{"compound": "GaBP2", "space_group": "R3m", "system": "uniaxially strained by +1% along [0001], zero transverse strain", "method": "DFT-PBEsol", "lowest q = 0 optical phonon frequency ν_opt (minus sign if imaginary) [cm⁻¹]": 125.6}
{"compound": "anatase HfO2", "system": "(001) in-plane biaxial strain of -1%", "method": "MACE-MPA-0+D3(BJ) (machine-learned potential)", "lowest q = 0 optical phonon frequency ν_opt (minus sign if imaginary) [cm⁻¹]": 101.9}